We ran AM05 on CaZnGe2 (space group R-3m) and found that its calculated band gap is 0.0 eV.
When BiNbO5 (space group P4/n, tetragonal) is calculated with LDA, the calculated band gap is 0.3 eV.
When WBa2O4 (space group I4/mmm, tetragonal) is calculated with sX-LDA, the calculated band gap is 0.0 eV.
We ran HSE03 on MoW2GeC4 (space group P3m1, trigonal) (+0.5% biaxial strain parallel to (11-20)) and found that its calculated band gap is 0.0 eV.
When ZnPSe2S (space group P-1) is calculated with DD-RSH-CAM, the calculated band gap is 2.8 eV.
When AgIr2Cu (space group P4/mmm) is calculated with rev-vdW-DF2, the calculated band gap is 0.0 eV.
We ran HSE06 on RhNi2Mg3 (space group P4/mmm) and found that its calculated band gap is 0.0 eV.
We ran r2SCAN on MoBa3O6 (space group C2/m, monoclinic) (-0.75% biaxial strain parallel to (001)) and found that its calculated band gap is 2.3 eV.
We ran AM05 on Ta3Nb4 (space group I4/mmm) (-1.6% biaxial strain in the (001) plane) and found that its calculated band gap is 0.0 eV.
We ran HSE06 on Al6P2AsSb3 (space group P3m1, trigonal) and found that its calculated band gap is 0.9 eV.
When SnSi5 (space group Imm2, orthorhombic) is calculated with AK13, the calculated band gap is 1.2 eV.
When SnGe5Se5Te (space group P3m1) is calculated with optB88-vdW, the calculated band gap is 0.4 eV.
When SrPd (space group R-3m) (on the lattice of SrCu) is calculated with HSE06, the calculated band gap is 0.0 eV.
We ran PBEsol+SOC on Ni2PtCu3 (space group P3m1, trigonal) and found that its calculated band gap is 0.0 eV.
When Mo4RuNb3 (space group P4/mmm, tetragonal) is calculated with HISS, the calculated band gap is 0.0 eV.
When unstrained PbO2 (β, P42/mnm) is measured, the optical gap is 1.7 eV. We ran HSE12s on β-PbO2 (-1.2% biaxial strain parallel to (100)) and found that its calculated band gap is 0.9 eV.